When the complex formed by a cadmium-on-gallium substitution and a phosphorus vacancy defect in 3C-gallium(III) phosphide (charge 0, atom: P with 3 Ga at 2.33 to 2.36 Å and 1 Cd at 2.65 Å, 2.6 Å from the defect) is calculated with PBEsol ΔSCF on r2SCAN geometries (remark: such values missed their lab check, which had only other elements; one k-point can split like atoms by about 0.3 eV), the P 2p binding energy shift with respect to the pristine bulk is -0.45 eV.
When the complex formed by a phosphorus-on-indium antisite defect and interstitial hydrogen in zinc-blende indium(III) phosphide (charge +1, atom: P with 3 P at 2.26 Å, part of the defect) is calculated with PBEsol ΔSCF on r2SCAN geometries (remark: such values missed their lab check, which had only other elements; one k-point can split like atoms by about 0.3 eV), the P 2p binding energy shift with respect to the pristine bulk is 1.90 eV.